Q: What does r²SCAN with HSE06 band edges give for As on Ge's site in Sr2Ge3O8 (C2/m) (site 2a at 0 0 0)?
A: The unpaired electrons (charge +1) is 0.00, the unpaired electrons (charge 0) is 1 and the unpaired electrons (charge -1) is 0.00.

Q: What does r²SCAN with HSE06 band edges give for S vacancy in Y4Si2O7S3 (I41/amd) (site 4a at 0 0.75 0.12) (remark: further charges may be stable)?
A: The unpaired electrons (charge +2) is 0.00, the unpaired electrons (charge +1) is 1 and the unpaired electrons (charge 0) is 0.00.

Task: estimate the r²SCAN with HSE06 band edges result for the point defect N_S in GeSiS4 (I-4).
Answer: unpaired electrons (charge +1) 0.00, unpaired electrons (charge 0) 1 and unpaired electrons (charge -1) 0.00

Q: What does r²SCAN with HSE06 band edges give for the point defect P_Si in Ga4SiO8 (C2/m)?
A: The unpaired electrons (charge +1) is 0.00, the unpaired electrons (charge 0) is 1 and the unpaired electrons (charge -1) is 0.00.